{"compound": "Fe2Al", "space_group": "I4_1/amd, No. 141", "method": "r²SCAN+rVV10", "mean density of states in a window of roughly ±0.4 eV centred on EF [states/eV per atom]": 0.540, "spin polarization ratio near the Fermi energy [%]": -40.19, "maximum atom-resolved spin moment [μ_B]": 2.728}
{"compound": "UCoAl", "space_group": "P-62m, No. 189", "system": "Ga on the Al site (Ga_Al), sublattice concentration 1/9", "method": "DFT-LDA", "mean density of states in a window of roughly ±0.4 eV centred on EF [states/eV per atom]": 1.692, "spin polarization ratio near the Fermi energy [%]": 28.34, "total spin moment per cell [μ_B]": 7.512, "maximum atom-resolved spin moment [μ_B]": 0.824}
{"compound": "Cs2TcBr4I2", "space_group": "I4/mmm, No. 139", "system": "neutral I monovacancy (V_I), 36-atom host supercell", "method": "HSEsol", "remark": "doubtful: the run may have ended in a false, metastable or unconverged electronic or spin state", "mean density of states in a window of roughly ±0.4 eV centred on EF [states/eV per atom]": 0.473}
{"compound": "Heusler HfNi2Al", "system": "neutral Al monovacancy (V_Al), 32-atom host supercell", "method": "HSE", "mean density of states in a window of roughly ±0.4 eV centred on EF [states/eV per atom]": 0.467}
{"compound": "Mo4C3Si", "space_group": "Pmm2, No. 25", "system": "neutral N interstitial (N_i), 32-atom host supercell", "method": "HSE", "mean density of states in a window of roughly ±0.4 eV centred on EF [states/eV per atom]": 0.237}
{"compound": "CoCuAl", "space_group": "P3m1", "method": "r²SCAN", "mean density of states in a window of roughly ±0.4 eV centred on EF [states/eV per atom]": 0.485, "spin polarization ratio near the Fermi energy [%]": -27.05, "maximum atom-resolved spin moment [μ_B]": 1.520}
{"compound": "Sr8PtBi5", "space_group": "I-4, No. 82", "system": "neutral Sr interstitial (Sr_i), 28-atom host supercell", "method": "r²SCAN", "mean density of states in a window of roughly ±0.4 eV centred on EF [states/eV per atom]": 0.050}
{"compound": "Ni2In3", "space_group": "P-3m1, No. 164", "system": "Cr on the Ni site (Cr_Ni), sublattice concentration 1/12", "method": "GGA-PBEsol", "mean density of states in a window of roughly ±0.4 eV centred on EF [states/eV per atom]": 0.382, "spin polarization ratio near the Fermi energy [%]": -3.30, "total spin moment per cell [μ_B]": 3.358, "maximum atom-resolved spin moment [μ_B]": 3.117}
{"compound": "Sn3Ge2", "space_group": "C2", "method": "r²SCAN", "mean density of states in a window of roughly ±0.4 eV centred on EF [states/eV per atom]": 0.082}
{"compound": "WCr4", "space_group": "I4/m, No. 87", "method": "HSE", "mean density of states in a window of roughly ±0.4 eV centred on EF [states/eV per atom]": 0.433}
{"compound": "Zr2TaRh", "space_group": "P4/mmm, No. 123", "system": "neutral Zr on the Ta site (Zr_Ta), 32-atom host supercell", "method": "optB88-vdW", "mean density of states in a window of roughly ±0.4 eV centred on EF [states/eV per atom]": 0.924}
{"compound": "TiMo3Te8", "space_group": "Pmm2, No. 25", "method": "MVS", "mean density of states in a window of roughly ±0.4 eV centred on EF [states/eV per atom]": 0.402}
{"compound": "V2Pt9Ag", "space_group": "P4/mmm, No. 123", "system": "Au on the Pt site (Au_Pt) (site 1 of 4), sublattice concentration 1/18", "method": "GGA-PBEsol", "mean density of states in a window of roughly ±0.4 eV centred on EF [states/eV per atom]": 0.916, "spin polarization ratio near the Fermi energy [%]": 26.38, "maximum atom-resolved spin moment [μ_B]": 0.543}
{"compound": "D024 TiPt3", "space_group": "P63/mmc", "system": "Cu substituting for Ti (site 2 of 2), 1 in 8", "method": "GGA-PBEsol", "mean density of states in a window of roughly ±0.4 eV centred on EF [states/eV per atom]": 0.536}
{"compound": "TiIrGe", "space_group": "P-62c, No. 190", "system": "Ga on the Ge site (Ga_Ge), sublattice concentration 1/12", "method": "GGA-PBEsol", "remark": "doubtful: the average over energy may be far from the value at the Fermi level itself, and can even change the other way", "mean density of states in a window of roughly ±0.4 eV centred on EF [states/eV per atom]": 0.461}
{"compound": "Ta2V2C3", "space_group": "P-1, No. 2", "system": "Nb on the Ta site (Nb_Ta), sublattice concentration 1/10", "method": "r²SCAN", "mean density of states in a window of roughly ±0.4 eV centred on EF [states/eV per atom]": 0.475}
{"compound": "NbMo3S3Se5", "space_group": "Cm, No. 8", "system": "neutral Mo monovacancy (V_Mo) (next to 2 S and 4 Se), 24-atom host supercell", "method": "r²SCAN", "mean density of states in a window of roughly ±0.4 eV centred on EF [states/eV per atom]": 0.452}
{"compound": "PtNiAuGa", "space_group": "P4mm, No. 99", "method": "HSE", "mean density of states in a window of roughly ±0.4 eV centred on EF [states/eV per atom]": 0.260}
{"compound": "BaMg11Zn", "space_group": "P-1, No. 2", "system": "neutral Zn on the Mg site (Zn_Mg) (next to 2 Ba, 9 Mg and 1 Zn), 26-atom host supercell", "method": "HSE", "mean density of states in a window of roughly ±0.4 eV centred on EF [states/eV per atom]": 0.390}
{"compound": "In6As5Sb", "space_group": "P-1, No. 2", "method": "r²SCAN", "mean density of states in a window of roughly ±0.4 eV centred on EF [states/eV per atom]": 0.449}
{"compound": "Hf2Pt3Ni3", "space_group": "P6_3/mmc, No. 194", "system": "neutral Pt on the Hf site (Pt_Hf) (site 2 of 2), 48-atom host supercell", "method": "r²SCAN", "mean density of states in a window of roughly ±0.4 eV centred on EF [states/eV per atom]": 0.699}
{"compound": "NbNi2Si2", "space_group": "I4/mmm, No. 139", "system": "Al on the Ni site (Al_Ni), sublattice concentration 1/10", "method": "HISS", "mean density of states in a window of roughly ±0.4 eV centred on EF [states/eV per atom]": 0.230}
{"compound": "Ba2Au4AgSi3", "space_group": "C222, No. 21", "method": "GGA-PBEsol", "mean density of states in a window of roughly ±0.4 eV centred on EF [states/eV per atom]": 0.394}
{"compound": "CuGaGe", "space_group": "F-43m, No. 216", "system": "Cd on the Ga site (Cd_Ga), sublattice concentration 1/8", "method": "r²SCAN+rVV10", "mean density of states in a window of roughly ±0.4 eV centred on EF [states/eV per atom]": 0.319}